DFT (r2SCAN) predicts that Ba$_{2}$Au$_{3}$Al$_{4}$As (space group #115) has a formation energy of -0.66 eV/atom. DFT (r2SCAN) gives ScCoBC (space group Pmm2) (1 + 1 superlattice) a formation energy of -0.36 eV/atom. DFT (LDA) gives Cu$_{3}$FeS$_{4}$ (space group #215) a formation energy of -0.38 eV/atom. optB86b-vdW predicts that CdHfPd$_{2}$ (space group #225) (remark: doubtful: it includes the strain energy of another functional's geometry) has a formation energy of -0.60 eV/atom. DFT (r2SCAN) gives Ta$_{2}$RhAuCo$_{2}$Cd$_{2}$ (space group #115) (1/1 superlattice) (remark: doubtful: it includes the strain energy of another functional's geometry) a formation energy of 0.03 eV/atom. DFT (PBEsol) predicts that LaCePt$_{8}$ (space group #129) (2/2 superlattice) has a formation energy of -0.50 eV/atom. DFT (PBEsol) predicts that Bi$_{2}$VSbO$_{8}$ (space group #13) (2/2 superlattice) has a formation energy of -1.65 eV/atom. DFT (PBEsol) predicts that Fe$_{2}$CoNi$_{4}$W (space group #123) (2/2 superlattice) has a formation energy of -0.05 eV/atom. r2SCAN+rVV10 gives YPtSiGe (space group #38) (1/1 superlattice) (remark: doubtful: it includes the strain energy of another functional's geometry) a formation energy of -0.97 eV/atom. PET-OMat-S (machine-learned potential) predicts that MnCoFe6Pd2Ni2 (space group Pm) (2 + 2 superlattice) has a formation energy of 0.03 eV/atom. DFT (r2SCAN) predicts that LaTa$_{2}$Sn$_{2}$ (space group #139) has a formation energy of -0.29 eV/atom. SCAN gives ordered Zn$_{0.5}$Cd$_{0.5}$TiO$_{3}$ (space group #146) (1/1 superlattice) (remark: doubtful: it includes the strain energy of another functional's geometry) a formation energy of -2.62 eV/atom. DFT (r2SCAN) predicts that TaAuCoCd (space group #119) (remark: doubtful: it includes the strain energy of another functional's geometry) has a formation energy of 0.15 eV/atom. DFT (PBEsol) predicts that ordered YSn$_{0.5}$Ge$_{0.5}$ (space group #38) (3/3 superlattice) has a formation energy of -0.89 eV/atom. SOGGA predicts that BaMgCoGa$_{2}$ (space group #123) has a formation energy of -0.29 eV/atom. PET-MAD-S 1.6 (machine-learned potential) predicts that ordered Ta$_{1.5}$Nb$_{1.5}$Te (space group #155) (1/1 superlattice) has a formation energy of -0.09 eV/atom.